Simulation summary

HSE06 (relaxed in HSE06) predicts that interstitial H in amorphous Ga-Zn oxide (Ga:Zn = 1:5) (Fermi level at the conduction band minimum, against ½H2) (remark: a learned potential made the glass; the activation energy is too high, to judge by measurements) has a standard deviation over samples of the lowest formation energy plus long-range migration barrier (charge +1) of 0.07 eV.

a collision-limit estimate on ωB97M(2)//PBE0-D3(BJ) gives the gas-phase reaction NiCp2 → NiCp + Cp (remark: not checked against measurements) a log10 of an upper bound on the high-pressure rate constant in s⁻¹ (200 °C) of -19.9, a log10 of an upper bound on the high-pressure rate constant in s⁻¹ (300 °C) of -12.9 and a log10 of an upper bound on the high-pressure rate constant in s⁻¹ (400 °C) of -8.0.

harmonic transition-state theory on optB88-vdW//rev-vdW-DF2 gives HCO(a) → CH(a) + O(a) on CoAl(110)-Al/Co (remark: the same calculation in rev-vdW-DF2 missed its lab check on barriers) a log10 of the forward rate constant in s⁻¹ (200 °C) of 8.5, a log10 of the forward rate constant in s⁻¹ (300 °C) of 9.3, a log10 of the forward rate constant in s⁻¹ (400 °C) of 9.9 and a log10 of the backward rate constant in s⁻¹ (300 °C, per site at unit coverages) of 1.8.

rev-vdW-DF2//r2SCAN+rVV10 gives an inhibitor layer of FC6H4NH2 (bound by FC6H4NH2 + OH* → C6H5NF* + H2O) on amorphous Al2O3 with 7.2 OH per 100 Å² of surface (slab cell with a surface area of 1.11 nm²) (remark: r2SCAN+rVV10 missed its lab check on layers' densities and losses; one patch of a glass that a learned potential made; the slab has a lower form) a reaction energy per added molecule (from 0 to 0.9 per nm²) of 0.06 eV, a reaction energy per added molecule (from 0.9 to 1.8 per nm²) of 0.04 eV and a reaction energy per added molecule (from 1.8 to 2.7 per nm²) of 0.21 eV.

LAK + Landauer transport predicts that the Σ51 (551)[1-10] symmetric tilt grain boundary in fcc Ir (remark: the same calculation in r2SCAN missed its lab check) has a specific resistance of 0.621 fΩ m², a mean electron reflection probability of 55.1 % and a Landauer conductance per area of 0.8863 ×10¹⁵ S/m².

r2SCAN+rVV10 predicts that the reaction SiCl2(g) → SiCl2* (addition to dangling bonds; the Si atom bridges the two sites) at two neighbouring rebonded atoms at a step's foot (bare Si and bare Si) on Si(001)-(2×1):H surface with SB steps of the rebonded type, bare only at the reaction site (lateral cell area of 4.73 nm²) has a zero-point correction to the reaction energy (from the separated reactants to the product) of 0.06 eV.

LAK + Landauer transport gives S at the Σ3(110) twist GB in bcc Mo (replacing Mo, 1.19 solute atoms per nm²) (remark: the same calculation in r2SCAN missed its lab check on pure metals' clean boundaries; may not be converged) a specific resistance added to the clean boundary's of 0.215 fΩ m², a specific resistance of 1.01 fΩ m², a mean electron reflection probability of 52.8 % and a Landauer conductance per area of 0.5248 ×10¹⁵ S/m².

r2SCAN+rVV10 gives Y impurity replacing Zr at the 180° DW on (010) in the polar o-phase (Pca2_1) of ZrO2 (DW type: tetragonal pattern conserved with no polar-layer offset, charge: -1, defect position in nonpolar parent cell: (0, 0, 0), DW area per defect: 54 Å²) (remark: not checked against measurements; uncorrected for its images' field, which can attract the wall) a binding energy to the wall (positive if they attract) of 0.149 eV and a size of its energy difference between the two domains of 0.000 eV.

ωB97M-V/SMD//B3LYP-D4 gives the first transition state in the aqueous cleavage of the Si-N bond of SiF3-NHSiH3 (a cluster model of silicon nitride) by F⁻ (3 further explicit waters, etchant at 1 mol/L, associative path; at this point: Si-F forms) (remark: the vibrations don't confirm a saddle) a Si-N Wiberg bond order (bond to the leaving group) of 0.86, an intrinsic atomic orbital charge on the central Si of 2.07 e and an intrinsic atomic orbital charge on the leaving N of -1.22 e.

B2GP-PLYP-D3(BJ)//ωB97X-D3(BJ) gives gas-phase dissociative attachment (e + As(NH2)2 → NH2⁻ + As(NH2)) (remark: not checked against measurements; a ground state's spin is unsure) a thermochemical threshold energy at 0 K of 2.14 eV.

r2SCAN-D4//ωB97X-D3(BJ) predicts that gaseous Ni(SiH2Cl)(tmeda)Cl (tmeda: tetramethylethylenediamine) has an energy of the triplet relative to the singlet of 29.6 kJ/mol.

r2SCAN-D4//ωB97X-D3(BJ) predicts that the electron-induced dipolar dissociation of gaseous CH2Cl into H⁻ and CHCl⁺ (remark: not checked against measurements) has a thermochemical threshold energy at 0 K of 12.82 eV.